Simulation summary

| crystal | symmetry | method | remark | Ba₂CdAs₂–Ba₂SnAs₂ mixing energy (Cmc21 endmembers as reference) [meV per atom] |
|---|---|---|---|---|
| monoclinic Ba₄CdSnAs₄ | Cm | DFT-LDA | doubtful: it includes the strain energy of another functional's geometry | 44.38 |